First-principles data

Bi6WO12 [R-3, no. 148], electrons in the conduction band by HSE06 + SOC -> largest ratio of power factor to scattering time at room temperature 7.2 ×10¹⁰ W/(m K² s), largest ratio of power factor to scattering time at 600 K 17 ×10¹⁰ W/(m K² s), largest ratio of power factor to scattering time at 900 K 24 ×10¹⁰ W/(m K² s)
orthorhombic GeS [Pnma] by DFT-r2SCAN -> temperature derivative of the valence band maximum energy at room temperature without thermal expansion 0.10 meV/K, VBM ZPR (fixed lattice) 39 meV, electron–phonon renormalisation of the valence band maximum at room temperature with fixed lattice parameters 53 meV
Sr6HfO8 [Fm-3m, no. 225], 600 K by DFT-r2SCAN -> wavenumber below which modes carry 50% of the heat in a polycrystal with 100 nm grains 67 cm-1, wavenumber below which modes carry 90% of the heat in a polycrystal with 100 nm grains 202 cm-1
Cr4GeS8 [F-43m, no. 216] by DFT-r2SCAN -> average on-site harmonic force constant for chromium 194 N/m, average on-site harmonic force constant for germanium 200 N/m, average on-site harmonic force constant for sulfur 150 N/m
double perovskite NaPr2IrO6 by DFT-r2SCAN -> high-frequency edge of the phonon DOS 682 cm-1, ⟨ω_ph⟩ 317 cm-1, Debye temperature θ_D from the average phonon frequency 608 K, widest phononic band gap 46 cm-1, E_ZPE 59.0 meV/atom, specific heat c_v at 298 K 0.337 J g⁻¹ K⁻¹
Ga2S3 [Cm, no. 8] by DFT-r2SCAN -> (∂E_g/∂T)_V at room temperature -0.98 meV/K, electron-phonon zero-point renormalization of the band gap (fixed lattice) -197 meV, electron-phonon renormalization of the band gap at room temperature (fixed lattice) -403 meV
ordered GeSe0.75S0.25 [P-1, no. 2], valence-band holes by r2SCAN + SOC (remark: The undoped crystal's own electrons and holes change the coefficient by 10 μV/K or more up to 10¹⁸ per cm³ at 900 K, and the second set's often at heavier doping and lower temperature too. Those values hang on the gap, and on giving electrons and holes the same relaxation time. r2SCAN usually makes a gap too narrow. HSE06 gives these bands a gap of 1.43 eV) -> peak relaxation-time-normalized power factor at room temperature with S at least 100 μV K⁻¹ in absolute value 11 ×10¹⁰ W/(m K² s)
Au2SnF8 [P-1, no. 2], valence-band holes by r2SCAN + SOC (remark: The undoped crystal's own electrons and holes change the coefficient by 10 μV/K or more up to 10¹⁸ per cm³ at 900 K, and the second set's often at heavier doping and lower temperature too. Those values hang on the gap, and on giving electrons and holes the same relaxation time. r2SCAN usually makes a gap too narrow. HSE06 gives these bands a gap of 3.03 eV; The holes are so heavy that they may hop rather than move in bands, which the calculation assumes) -> Seebeck coefficient at 600 K and a carrier concentration of 1e+18 cm⁻³ 884 μV/K, Seebeck coefficient at 600 K and a carrier concentration of 1e+19 cm⁻³ 686 μV/K, Seebeck coefficient at 600 K and a carrier concentration of 1e+20 cm⁻³ 488 μV/K, Seebeck coefficient at 600 K and a carrier concentration of 1e+21 cm⁻³ 289 μV/K
chalcopyrite-type LiPN2, valence-band holes by r2SCAN + SOC -> Seebeck coefficient at room temperature and a carrier concentration of 1e+18 cm⁻³ 653 μV/K, Seebeck coefficient at room temperature and a carrier concentration of 1e+19 cm⁻³ 455 μV/K, Seebeck coefficient at room temperature and a carrier concentration of 1e+20 cm⁻³ 262 μV/K, Seebeck coefficient at room temperature and a carrier concentration of 1e+21 cm⁻³ 107 μV/K
BaLaAuTe2Se [Cmcm, no. 63] by HSE06 + SOC -> σ_aa/τ at zero doping and T = 600 K 1.3e-05 ×10¹⁸ per Ω m s, σ_aa/τ at zero doping and T = 900 K 0.0019 ×10¹⁸ per Ω m s, σ_b/τ (undoped, 600 K) 6.5e-06 ×10¹⁸ per Ω m s, σ_b/τ (undoped, 900 K) 0.0010 ×10¹⁸ per Ω m s, intrinsic electrical conductivity in the c direction divided by the relaxation time at 600 K 4.4e-06 ×10¹⁸ per Ω m s, intrinsic electrical conductivity in the c direction divided by the relaxation time at 900 K 0.00064 ×10¹⁸ per Ω m s
tetragonal CaTiO3 [I4/mcm], electrons by r2SCAN + SOC -> largest ratio of power factor to scattering time at room temperature 30 ×10¹⁰ W/(m K² s), largest ratio of power factor to scattering time at 600 K 66 ×10¹⁰ W/(m K² s), largest ratio of power factor to scattering time at 900 K 100 ×10¹⁰ W/(m K² s)
La2Au6Si3 [P-62m, no. 189] by PBEsol + SOC -> relative increase in electrical resistivity with temperature at room temperature 0.36 % per K, specific electrical resistance at 77 K 12 micro-ohm cm, 8 nm wire resistivity at room temperature along the best of three axes 50 micro-ohm cm, current-weighted carrier mean free path ℓ (300 K) 3.8 nm, Drude scattering time τ at room temperature 8.4 fs, Wiedemann–Franz electronic thermal conductivity at room temperature 12 W m-1 K-1
X1-Ho2SiO5, 600 K by DFT-r2SCAN -> frequency at 50% cumulative lattice thermal conductivity 58 cm-1, frequency at 90% cumulative lattice thermal conductivity 382 cm-1
Ba5SrS6 [C2/m, no. 12], 600 K by r2SCAN+rVV10 -> frequency at 50% cumulative lattice thermal conductivity 35 cm-1, frequency at 90% cumulative lattice thermal conductivity 86 cm-1
C10H8CdCl2N2 [Pban, no. 50], electrons in the conduction band by r2SCAN + SOC (remark: The electrons are so heavy that they may hop rather than move in bands, which the calculation assumes) -> largest ratio of power factor to scattering time at room temperature 6.4 ×10¹⁰ W/(m K² s), largest ratio of power factor to scattering time at 600 K 8.8 ×10¹⁰ W/(m K² s), largest ratio of power factor to scattering time at 900 K 9.9 ×10¹⁰ W/(m K² s)
Ba2Zn2Ga2Cr7Sn2O22 [P-3m1], at 300 K by r2SCAN+U -> median speed of heat-carrying phonons along the highest-κ direction 2.1 km s⁻¹, median τ of heat-carrying phonons along the κ_max direction 11 ps